At the r2SCAN meta-GGA level, PuURb2O6 (space group Fm-3m) shows a formation energy of -3.0 eV per atom.
At the r2SCAN meta-GGA level, InBa5Si2 (space group I4/mcm) shows a formation energy of -0.5 eV per atom.
At the r2SCAN meta-GGA level, IrAgF5 (space group C2/c) shows a formation energy of -1.6 eV per atom.
According to r2SCAN meta-GGA, MnCo8 (space group I4/mmm) has a formation energy of 0.0 eV per atom.
According to r2SCAN+rVV10, LuLi3Br6 (space group C2/c) has a formation energy of -1.9 eV per atom.
At the r2SCAN+rVV10 level, Ga2Sn2Se5 (space group Pna21) shows a formation energy of -0.6 eV per atom.
At the r2SCAN meta-GGA level, AlCaNaSi2O7 (space group Cmm2) shows a formation energy of -3.1 eV per atom.
At the r2SCAN+rVV10 level, GdKFr2Br6 (space group Fm-3m) shows a formation energy of -2.1 eV per atom.
According to r2SCAN meta-GGA, Zr3Mn8In (space group P3m1) has a formation energy of -0.1 eV per atom.
According to r2SCAN meta-GGA, Al4Cu2La (space group Pnma) has a formation energy of -0.4 eV per atom.
At the r2SCAN meta-GGA level, HoDyO2Te (space group P2_1/m) shows a formation energy of -3.3 eV per atom.
At the r2SCAN meta-GGA level, In3CuSr3 (space group C2/m) shows a formation energy of -0.4 eV per atom.
According to r2SCAN meta-GGA, RhNiSc2 (space group P4/mmm) has a formation energy of -0.8 eV per atom.
At the r2SCAN+U level, InNpO4 (space group Cmmm) shows a formation energy of -2.6 eV per atom.
According to r2SCAN meta-GGA, ScSmGe2O7 (space group C2) has a formation energy of -2.8 eV per atom.
At the r2SCAN+rVV10 level, C22H14O (space group P-1) shows a formation energy of 0.0 eV per atom.
At the r2SCAN meta-GGA level, Ga3Pd2Sc (space group P6/mmm) shows a formation energy of -0.7 eV per atom.
At the r2SCAN meta-GGA level, Al2Ga2In (space group P4/mbm) shows a formation energy of 0.1 eV per atom.
At the r2SCAN meta-GGA level, Pd4Sr4Si (space group P4_2/n) shows a formation energy of -0.6 eV per atom.
According to r2SCAN meta-GGA, CuEuTeO6 (space group P-31c) has a formation energy of -1.6 eV per atom.
At the r2SCAN+rVV10 level, AcYRb2S4 (space group P2/m) shows a formation energy of -2.2 eV per atom.
According to r2SCAN meta-GGA, GaAg3Sr2 (space group Pmm2) has a formation energy of -0.3 eV per atom.
According to r2SCAN meta-GGA, W4UC4 (space group P4/m) has a formation energy of -0.2 eV per atom.
According to r2SCAN meta-GGA, HfCa4N4 (space group P-1) has a formation energy of -1.4 eV per atom.
At the r2SCAN meta-GGA level, BaNi3Ga2 (space group P6/mmm) shows a formation energy of -0.3 eV per atom.
At the r2SCAN meta-GGA level, KCu2P (space group I41/amd) shows a formation energy of -0.2 eV per atom.
According to r2SCAN meta-GGA, Co4Sr3Ge4 (space group I-43m) has a formation energy of -0.3 eV per atom.
According to r2SCAN+rVV10, Ge5SbTe7 (space group Cm) has a formation energy of 0.0 eV per atom.
At the r2SCAN meta-GGA level, La11Rh4In9 (space group Cmmm) shows a formation energy of -0.8 eV per atom.
According to r2SCAN meta-GGA, GaIrMnNb (space group F-43m) has a formation energy of -0.4 eV per atom.
At the r2SCAN meta-GGA level, Zr3Ru (space group P4/mmm) shows a formation energy of -0.3 eV per atom.
According to r2SCAN meta-GGA, Al4Mg8Sr (space group I4/mmm) has a formation energy of -0.1 eV per atom.